m-HfO2, Rh dopant on a Hf site (Rh_{Hf}), charge 0, spin 1/2, about C1 symmetry, nucleus: O with 1 Rh at 1.96 Å and 2 Hf at 2.07 to 2.09 Å, 1.96 Å from the atom with the most spin
functional: HSE06
¹⁷O hyperfine coupling (Axx + Ayy + Azz)/3: -0.68 MHz
¹⁷O anisotropic hfi parameter (A∥ − a)/2: -3.86 MHz
eQV_zz/h at the ¹⁷O nucleus: -6.60 MHz
electric field gradient asymmetry parameter: 0.48
Voronoi spin population of the atom: 0.001 electrons
p contribution to the site's PAW-sphere spin magnetisation: -0.002 electrons

α-Al2O3 in R-3c, Sc on Al's site, charge -1, spin 1/2, about C1 symmetry, nucleus: O with 3 Al at 1.81 to 1.95 Å and 1 Sc at 2.19 Å, 2.19 Å from the atom with the most spin, the 3rd highest in isotropic coupling's size of 3 such
functional: DD-PBE0 on HSE06 geometries
¹⁷O hyperfine coupling (Axx + Ayy + Azz)/3: -4.64 MHz
¹⁷O anisotropic hfi parameter (A∥ − a)/2: -1.47 MHz
eQV_zz/h at the ¹⁷O nucleus: 2.97 MHz
Voronoi spin population of the atom: 0.018 electrons